## Li2Mn2Cl7 [C2/m]
r2SCAN+U+rVV10 shifted to the HSE06 gap results
lowest photon energy with direct absorption coefficient α_dir ≥ 10 μm⁻¹: 1.13 eV

## Cu3SrBa2F14 [#15]
r2SCAN shifted to the HSE06 gap results
lowest photon energy with direct absorption coefficient α_dir ≥ 10 μm⁻¹: 1.97 eV
theoretical maximum power conversion efficiency of a 0.5 μm thick solar cell from direct absorption: 15.8 %

## VKCs2Br6 [#225]
r2SCAN+U+rVV10 shifted to the HSE06 gap results
lowest photon energy with direct absorption coefficient α_dir ≥ 10 μm⁻¹: 4.78 eV
direct optical absorption coefficient α at λ = 589 nm: 0.00 per μm
theoretical maximum power conversion efficiency of a 0.5 μm thick solar cell from direct absorption: 3.9 %

## U3CaCs4O12 [#229]
r2SCAN shifted to the HSE06 gap results
lowest photon energy with direct absorption coefficient α_dir ≥ 10 μm⁻¹: 4.07 eV
direct optical absorption coefficient α at λ = 589 nm: 0.00 per μm
theoretical maximum power conversion efficiency of a 0.5 μm thick solar cell from direct absorption: 0.3 %

## PaTl3F8 [#221]
r2SCAN shifted to the HSE06 gap results
lowest photon energy with direct absorption coefficient α_dir ≥ 10 μm⁻¹: 4.55 eV
direct optical absorption coefficient α at λ = 589 nm: 0.00 per μm
theoretical maximum power conversion efficiency of a 0.5 μm thick solar cell from direct absorption: 0.0 %

## IrSrLiH6 [#216]
r2SCAN shifted to the HSE06 gap results
lowest photon energy with direct absorption coefficient α_dir ≥ 10 μm⁻¹: 5.71 eV
direct optical absorption coefficient α at λ = 589 nm: 0.00 per μm
theoretical maximum power conversion efficiency of a 0.5 μm thick solar cell from direct absorption: 0.0 %

## ThNH [#216]
r2SCAN shifted to the HSE06 gap results
lowest photon energy with direct absorption coefficient α_dir ≥ 10 μm⁻¹: 4.25 eV
direct optical absorption coefficient α at λ = 589 nm: 0.00 per μm
theoretical maximum power conversion efficiency of a 0.5 μm thick solar cell from direct absorption: 0.0 %

## In2GeF6 [#225]
r2SCAN shifted to the HSE06 gap results
lowest photon energy with direct absorption coefficient α_dir ≥ 10 μm⁻¹: 4.69 eV
direct optical absorption coefficient α at λ = 589 nm: 0.00 per μm
theoretical maximum power conversion efficiency of a 0.5 μm thick solar cell from direct absorption: 0.0 %

## AuRb2I5 [#107]
r2SCAN+rVV10 shifted to the HSE06 gap results
lowest photon energy with direct absorption coefficient α_dir ≥ 10 μm⁻¹: 1.10 eV
theoretical maximum power conversion efficiency of a 0.5 μm thick solar cell from direct absorption: 26.0 %

## UCrBa2O6 [#225]
r2SCAN+U shifted to the HSE06 gap results
lowest photon energy with direct absorption coefficient α_dir ≥ 10 μm⁻¹: 4.75 eV
direct optical absorption coefficient α at λ = 589 nm: 0.00 per μm
theoretical maximum power conversion efficiency of a 0.5 μm thick solar cell from direct absorption: 0.0 %

## Ag3CuCl8 [C2/m]
r2SCAN+rVV10 shifted to the HSE06 gap results
lowest photon energy with direct absorption coefficient α_dir ≥ 10 μm⁻¹: 1.59 eV
theoretical maximum power conversion efficiency of a 0.5 μm thick solar cell from direct absorption: 30.4 %

## Mo2LaCaO6 [#6]
r2SCAN+U shifted to the HSE06 gap results
lowest photon energy with direct absorption coefficient α_dir ≥ 10 μm⁻¹: 1.82 eV
theoretical maximum power conversion efficiency of a 0.5 μm thick solar cell from direct absorption: 26.5 %

## Fr2TbAgBr6 [Fm-3m]
r2SCAN+rVV10 shifted to the HSE06 gap results
lowest photon energy with direct absorption coefficient α_dir ≥ 10 μm⁻¹: 5.14 eV
direct optical absorption coefficient α at λ = 589 nm: 0.00 per μm
theoretical maximum power conversion efficiency of a 0.5 μm thick solar cell from direct absorption: 0.0 %

## VGaRb2F6 [#166]
r2SCAN+U shifted to the HSE06 gap results
lowest photon energy with direct absorption coefficient α_dir ≥ 10 μm⁻¹: 6.11 eV
direct optical absorption coefficient α at λ = 589 nm: 0.00 per μm
theoretical maximum power conversion efficiency of a 0.5 μm thick solar cell from direct absorption: 0.1 %

## Ta2Sr2O7 [#227]
r2SCAN shifted to the HSE06 gap results
lowest photon energy with direct absorption coefficient α_dir ≥ 10 μm⁻¹: 5.79 eV
direct optical absorption coefficient α at λ = 589 nm: 0.00 per μm
theoretical maximum power conversion efficiency of a 0.5 μm thick solar cell from direct absorption: 0.9 %

## Cs3N4H12F3 [#220]
r2SCAN shifted to the HSE06 gap results
lowest photon energy with direct absorption coefficient α_dir ≥ 10 μm⁻¹: 8.15 eV
direct optical absorption coefficient α at λ = 589 nm: 0.00 per μm
theoretical maximum power conversion efficiency of a 0.5 μm thick solar cell from direct absorption: 0.0 %

## LiEu2(CN2)Br3 [Fd-3m]
r2SCAN shifted to the HSE06 gap results
lowest photon energy with direct absorption coefficient α_dir ≥ 10 μm⁻¹: 3.72 eV
direct optical absorption coefficient α at λ = 589 nm: 0.00 per μm
theoretical maximum power conversion efficiency of a 0.5 μm thick solar cell from direct absorption: 3.0 %

## Cs2CdMnCl6 [Fm-3m]
r2SCAN+U+rVV10 shifted to the HSE06 gap results
lowest photon energy with direct absorption coefficient α_dir ≥ 10 μm⁻¹: 4.88 eV
direct optical absorption coefficient α at λ = 589 nm: 0.00 per μm
theoretical maximum power conversion efficiency of a 0.5 μm thick solar cell from direct absorption: 0.1 %

## rock-salt RaO
r2SCAN shifted to the HSE06 gap results
lowest photon energy with direct absorption coefficient α_dir ≥ 10 μm⁻¹: 4.68 eV
direct optical absorption coefficient α at λ = 589 nm: 0.00 per μm
theoretical maximum power conversion efficiency of a 0.5 μm thick solar cell from direct absorption: 1.0 %

## LaLiRb2Cl6 [#225]
r2SCAN+rVV10 shifted to the HSE06 gap results
lowest photon energy with direct absorption coefficient α_dir ≥ 10 μm⁻¹: 6.60 eV
direct optical absorption coefficient α at λ = 589 nm: 0.00 per μm
theoretical maximum power conversion efficiency of a 0.5 μm thick solar cell from direct absorption: 0.0 %

## Tl4CaMn3F12 [Im-3m]
r2SCAN+U shifted to the HSE06 gap results
lowest photon energy with direct absorption coefficient α_dir ≥ 10 μm⁻¹: 5.89 eV
direct optical absorption coefficient α at λ = 589 nm: 0.00 per μm
theoretical maximum power conversion efficiency of a 0.5 μm thick solar cell from direct absorption: 0.0 %

## ScBiRa2O6 [#225]
r2SCAN shifted to the HSE06 gap results
lowest photon energy with direct absorption coefficient α_dir ≥ 10 μm⁻¹: 3.93 eV
direct optical absorption coefficient α at λ = 589 nm: 0.00 per μm
theoretical maximum power conversion efficiency of a 0.5 μm thick solar cell from direct absorption: 1.5 %

## ReCs2F6 [#225]
r2SCAN shifted to the HSE06 gap results
lowest photon energy with direct absorption coefficient α_dir ≥ 10 μm⁻¹: 8.32 eV
direct optical absorption coefficient α at λ = 589 nm: 0.00 per μm
theoretical maximum power conversion efficiency of a 0.5 μm thick solar cell from direct absorption: 0.0 %

## CaNpF6 [Fm-3m]
r2SCAN shifted to the HSE06 gap results
lowest photon energy with direct absorption coefficient α_dir ≥ 10 μm⁻¹: 7.95 eV
direct optical absorption coefficient α at λ = 589 nm: 0.00 per μm
theoretical maximum power conversion efficiency of a 0.5 μm thick solar cell from direct absorption: 0.0 %